First-principles data

compound & space group & theory & phonon energy at which the cumulative resistivity at 77 K reaches 50% of its total [meV] \\
\hline
ordered Hf$_{0.5}$Ti$_{0.5}$B$_{2}$ & P6/mmm & PBEsol with spin–orbit coupling & 22 \\
Sc$_{6}$Te$_{2}$S & C2/m & r2SCAN & 14 \\
GaAuBa & P2$_{1}$3 & r2SCAN & 8.3 \\
Nb6AlTe & Pm-3 & r2SCAN & 17 \\
D019 Rh$_{3}$Mo & P6$_{3}$/mmc & r2SCAN & 20 \\
In$_{2}$Zr & I4$_{1}$/amd & r2SCAN & 13 \\
strontium subnitride & R-3m & r2SCAN & 13 \\
SnNb$_{2}$Ta & P4$_{2}$/mmc & PBEsol with spin–orbit coupling & 11 \\
SnPt$_{5}$P & P4/mmm & PBEsol with spin–orbit coupling & 7.2 \\
Li2Sm2Ge3 & Cmcm & r2SCAN & 13 \\
Cu$_{4}$NbTi & Immm & r2SCAN & 18 \\
V$_{2}$CAs MAX phase & - & r2SCAN & 25 \\
LiCu2P2 & I4/mmm & r2SCAN & 14 \\
CaBe2Ge2-type Ir$_{2}$LaSi$_{2}$ & - & PBEsol with spin–orbit coupling & 10 \\
Ga$_{3}$CuY$_{2}$ & P3m1 & r2SCAN & 14 \\
CuPt$_{2}$Sr$_{2}$ & Immm & PBEsol with spin–orbit coupling & 9.7 \\
PtMo & Pmma & PBEsol with spin–orbit coupling & 18 \\
LaPdAg2 & Cmcm & r2SCAN & 8.2 \\
Ir$_{2}$LaGeSi & I4mm & r2SCAN & 13 \\
Zr6Pt7Al16 & Fm-3m & r2SCAN & 9.4 \\
Ga$_{2}$Au$_{2}$Sr & P4/nmm & PBEsol with spin–orbit coupling & 4.7 \\
Ti3Mo3Ge2Si & P-62m & r2SCAN & 17 \\
In$_{5}$RhHo & P4/mmm & r2SCAN & 10 \\
In$_{2}$PdLa & Cmcm & r2SCAN & 8.5 \\
vulcanite CuTe & Pmmn & PBEsol with spin–orbit coupling & 5.5 \\
magnesium & Im-3m & r2SCAN & 5.3 \\
Pt$_{2}$LaB & P6$_{2}$22 & r2SCAN & 8.1 \\
C14 Os$_{2}$Ce & P6$_{3}$/mmc & PBEsol with spin–orbit coupling & 9.3 \\
In$_{4}$NiCa & Cmcm & r2SCAN & 9.6 \\
Mg6Cu16Si7-type Ni$_{16}$Zr$_{6}$Ge$_{7}$ & - & r2SCAN & 18 \\
D88 Zr$_{5}$Si$_{3}$ & - & r2SCAN & 17 \\
Nb7Ru6B8 & P6/m & r2SCAN & 20 \\